First-principles data

Calculations on SrHfO₃ (perovskite, 8 f.u.) with 1 In-for-Hf and 1 Nb-for-Hf substitutions (lowest-energy arrangement among those sampled, no residual stress, space group P1̄, pseudocubic axes a ≤ b ≤ c, single domain, 0 K, constant-strain conditions) with DFT (LDA) (remark: the same calculation in r2SCAN+rVV10 missed its lab check) yield a directionally averaged static relative permittivity εr of 31.2, an εa(0) of 34.5, a b-axis static dielectric constant of 32.2 and a static relative permittivity along the c axis of 26.7.
With ωB97M-V/SMD//B3LYP-D4 with no outer waters, we obtain for [Cr(C₃H₂O₄)₂(H₂O)₂]⁻(aq) (octahedral, quartet, ligand bound by 4 carboxyl O; ligand, in any protonation state: malonate) an E_HOMO of -10.000 eV, an energy of the lowest unoccupied molecular orbital (which may be diffuse) of 0.627 eV, an implicit solvation energy of -373.7 kJ mol⁻¹ and a dipole moment relative to the centre of mass of 15.68 D.
Calculations on Al on Zr's site next to Ta on Hf's site in HfZrO4 [Pc] (polar orthorhombic phase, Hf and Zr in alternate (001) planes, charge -1, spin 1/2, about C1 symmetry) with hybrid DFT (HSE06) yield a total spin population on the Al atoms of 0.00 electrons, a total spin population on the Hf atoms of 0.04 electrons, a total spin population on the O atoms of 0.23 electrons, a total spin population on the Ta atoms of 0.69 electrons and a total spin population on the Zr atoms of 0.05 electrons.
Calculations on a vacancy on the Ti sublattice (V_Ti) in tetragonal strontium titanium trioxide (net magnetization 1 μB (q = -1), 0 μB (q = -2), metastable geometry for q = -1) with hybrid DFT (HSE06) (remark: one charge is never the lowest (negative U); depends on the cell's size; may include a distortion of the host itself; such energies were too low in their lab check) yield a classical (Franck-Condon) emission energy for radiative electron capture at charge -1 of 1.13 eV and a vertical photoionisation energy for hole release from charge state -1 of 2.22 eV.
Calculations on the Zr-Cu pair (Zr_Si–Cuᵢ) in low quartz (silicon(IV) oxide) (charge 0, spin 1/2, about C1 symmetry, nucleus: Cu with 3 O at 2.13 to 2.44 Å and 1 Zr at 2.61 Å, part of the defect and with the most spin) with hybrid DFT (HSE06) (remark: not checked against measurements; this charge is never the stable one) yield an e²Qq/h for ⁶³Cu of 17.3 MHz and a quadrupole asymmetry parameter of 0.76.
With DFT (r2SCAN), we obtain for an In atom (bonded to 5 O; to 6 O without the defect; 2.55 Å from the defect) at an O vacancy (charge 0; the missing O was bonded to 3 In; nearest metals In at 1.8 Å, In at 2.0 Å, In at 2.6 Å, In at 3.5 Å and In at 3.8 Å) in a-In₂O₃ (remark: such values missed their lab check, which had only other elements; a learned potential made the glass; the structure isn't a minimum in HSE06) a ¹¹⁵In C_Q of 279 MHz and a η (EFG) of 0.72.
With B3LYP-D4/C-PCM with no outer waters, we obtain for [Ag(SO₄)₂]³⁻ in aqueous solution (linear, singlet, ligand bound by 2 sulfuryl O; ligand, in any protonation state: sulfate) a highest normal-mode frequency (harmonic) of 1090 cm^-1.
With PBEsol on r2SCAN geometries, we obtain for Al on Si's site (3.0 Å into the amorphous SiO2 from the electrode's outer plane; nearest its centre are Al at 0.0 Å, O at 1.7 Å and O at 1.7 Å) in a stack of W(110)/amorphous SiO₂/W(110) with an excess of 1.8 O atoms nm⁻² (remark: atoms' shifts narrowly missed their lab check; one small model of the interface; the stack has a lower, rebuilt form; includes a wider rearrangement of the stack) an initial-state contribution to the defect-induced Si 2p binding-energy shift of an atom 3.1 Å from the defect's center of -0.45 eV, an initial-state contribution to the defect-induced W 4f binding-energy shift of an atom 3.2 Å from the defect's center of -0.26 eV, an initial-state contribution to the defect-induced Si 2p binding-energy shift of an atom 3.3 Å from the defect's center of -0.49 eV, an initial-state contribution to the defect-induced O 1s binding-energy shift of an atom 3.4 Å from the defect's center of -0.54 eV, a defect-induced O 1s core-level binding energy shift (initial-state approximation, single atom at 3.5 Å from the defect centre, lower-valued of 2 groups there) of -0.35 eV and an initial-state O 1s core-electron binding energy shift (ΔCEBE) induced by the defect on one atom lying 3.5 Å from its centre, the higher in value of 2 classes at that radius of 0.12 eV.